Compound; Symmetry; Case; Functional; Relative volume change [%]
beta-strontium carbodiimide; -; at 2 GPa; DFT-PBEsol; -3.070
Ga2Ca3O6; I4/mmm; at 3 GPa; DFT (r2SCAN); -2.027
Sc2In2AlN5; R-3m; at 1.5 GPa; DFT (r2SCAN); -0.694
Al2TeSe4; I4/m; at 0.5 GPa; DFT (r2SCAN); -2.341
Sr4GeS5; I4; at 4 GPa; hybrid DFT (HSE06); -6.885
Al2CS; P-4m2; at 6 GPa; DFT (r2SCAN); -4.363
YRbS2; R-3m; at 2 GPa; DFT-PBEsol; -3.846
Al4Pt3Co; R3; at 1.5 GPa; DFT (r2SCAN); -0.753
ordered Sc0.5In0.5N; I41/amd; at 5 GPa; DFT (r2SCAN); -2.373
TlF; P4/nmm; at 0.5 GPa; r²SCAN+rVV10; -1.892
AlBP2; R3m; at 1.5 GPa; DFT (r2SCAN); -1.333
hafnium indium carbide MAX phase; -; at 4 GPa; DFT (r2SCAN); -2.682